Pr2W3O12 (C2/c): calculated and measured properties

Density
- calculated, HSE: 6.68 g/cm³
- calculated, r²SCAN: 6.74 g/cm³
- lab: 6870 kg/m³, or 6.87 g/cm³